diamond-cubic germanium (Fd-3m, No. 227), Sn_Ge-Si_Ge pair, at the experimental lattice parameters, charge state 0, C_3v symmetry / RPBE / mean distance from Si to 3 Ge neighbours (for the defect's Si, 64-site cell, one k-point): 2.386 Å